Simulation summary

Crystal & Space group & Method & Remark & Result \\
\hline
Ca$_{3}$PbF$_{8}$ & Pm$\bar{3}$m, No. 221 & DFT-PBEsol & - & hole conductivity effective mass (directional harmonic mean) 2.216 mₑ; polycrystalline shear modulus in the Voigt-Reuss-Hill approximation 34.80 GPa; E$_{VRH}$ 91.58 GPa; maximum phonon frequency at Γ (simulation cell) 389.6 1/cm; ΔE$_{mix}$ vs. Fm$\bar{3}$m CaF$_{2}$ and Fm$\bar{3}$m PbF$_{2}$ 17.96 meV/atom; Poisson's ratio (Voigt–Reuss–Hill average) 0.316 \\
Ag$_{2}$HgSnS$_{2}$Te$_{2}$ & Fmm2, No. 42 & DFT-HSE06 & doubtful & hole conductivity effective mass (directional harmonic mean) 0.513 mₑ \\
Mg3Cd2HgS6 & P3m1 & r2SCAN+rVV10 & - & hole conductivity effective mass (directional harmonic mean) 0.502 mₑ \\
NaOsF6 & R-3 & DFT-PBEsol & - & hole conductivity effective mass (directional harmonic mean) 5.515 mₑ; highest spin magnetic moment among all atomic sites 1.585 μB \\
Li$_{2}$CdSnS$_{4}$ & I$\bar{4}$2m, No. 121 & PBEsol+D3(BJ) & - & hole conductivity effective mass (directional harmonic mean) 0.533 mₑ \\
Sr4CaTe5 & I4/mmm & HLE16 & - & hole conductivity effective mass (directional harmonic mean) 0.533 mₑ \\
BiSbSe$_{2}$Te & Cm, No. 8 & rVV10 & doubtful: the gap is so narrow that the bands may be inverted & hole conductivity effective mass (directional harmonic mean) 0.165 mₑ \\
Zn3HgS2Se2 & R3m & DFT-PBEsol & - & hole conductivity effective mass (directional harmonic mean) 0.245 mₑ \\